{"formula": "vacuum-separated ZrO2 (-111) slab containing 5 cation layers and constructed from the monoclinic structure (space group P21/c)", "case": "adsorbate density 1 H2O/44 Å² on each face", "xc": "one-shot HSE06 on r2SCAN+rVV10 orbitals and geometries", "remark": "this method missed its lab check; sensitive to the arrangement of H; the k-mesh can miss a band edge", "depth of the bulk valence band maximum below the average of the two surface vacuum levels [eV]": 7.22}
{"formula": "vacuum-separated Hf0.5Zr0.5O2 (010) slab containing 6 cation layers and constructed from the monoclinic structure (space group P21/c)", "case": "Hf/Zr alternating plane by plane, coverage of 1 added O (as peroxide) per 27 Å² on each face", "xc": "one-shot HSE06 on r2SCAN+rVV10 orbitals and geometries", "remark": "not checked against measurements; the k-mesh can miss a band edge", "energy from the valence band maximum to the vacuum level (average of both surfaces) [eV]": 8.89, "average electron affinity (EA) of the top and bottom surfaces [eV]": 3.58, "calculated E_gap (counting any surface states) [eV]": 5.32}
{"formula": "vacuum-separated HfO2 (001) slab containing 6 cation layers and constructed from the monoclinic structure (space group P21/c)", "case": "biaxially strained by +1.5%, no adsorbates", "xc": "HSE06 on r2SCAN+rVV10 geometries", "remark": "this method missed its lab check; the k-mesh can miss a band edge", "depth of the bulk valence band maximum below the average of the two surface vacuum levels [eV]": 8.38}